First-principles data

amorphous InGaZnO_x (In/Ga/Zn molar ratio 1/3/2), O atom (bonded to 1 In, 1 Ga and 1 Zn; 2.98 Å from the defect) at an O vacancy holding one H (charge +1; as H on metal; the missing O was bonded to 3 Ga; nearest metals Ga at 1.7 Å, Ga at 1.9 Å, Ga at 2.0 Å, Zn at 3.5 Å and Zn at 3.5 Å) by r²SCAN (remark: such values missed their lab check; a learned potential made the glass) => C_Q (e²qQ/h) of ¹⁷O 4.88 MHz, asymmetry parameter η of the electric field gradient tensor 0.29
InGaZnO4 quenched into the amorphous state at 270 K ps⁻¹, O atom (bonded to 1 In, 1 Ga and 2 Zn; 2.97 Å from the defect) at interstitial H (charge -1; as H on metal; nearest metals Ga at 1.7 Å, In at 2.3 Å, Ga at 2.5 Å, Ga at 2.6 Å and Zn at 3.1 Å) by HSE06 on r2SCAN geometries (remark: such values missed their lab check; a learned potential made the glass; usually not the lowest form at this charge) => C_Q (e²qQ/h) of ¹⁷O 2.47 MHz